Calculated properties

| Compound | Space group | System | Functional | Remark | Formation energy [eV/atom] |
|---|---|---|---|---|---|
| KScSSe | R3m | - | RPA@r2SCAN | - | -1.97 |
| Mo4CoRh | F-43m | - | PBEsol | - | 0.44 |
| NbMoSiC3 | P3m1 | P3m1 atomic arrangement with 21% mixed pairs | HSE06 | doubtful: it includes the strain energy of another functional's geometry | 0.24 |
| UPd2Al3 | P6/mmm | - | MACE-MPA-0 (machine-learned potential) | not the ground state | -0.57 |